{"formula": "Co2CrSi", "sg": "Fm-3m, cubic", "xc": "PET-OMat-S (machine-learned potential)", "formation energy per atom [eV atom⁻¹]": -0.3}
{"formula": "GeSn5N8", "sg": "Pm, monoclinic", "xc": "SCAN", "remark": "doubtful: it includes the strain energy of another functional's geometry", "formation energy per atom [eV atom⁻¹]": 0.2}